Computed values

- triclinic Fe3GaO6 in P-1, #2: r2SCAN+U volume 11 A^3/atom
- tetragonal Mn2TaGa in P4/mmm, #123: r2SCAN volume 14 A^3/atom
- SrInAlO4 in P4122: r2SCAN volume 13 A^3/atom
- ScZrS2 in R-3m: r2SCAN+rVV10 volume 18 A^3/atom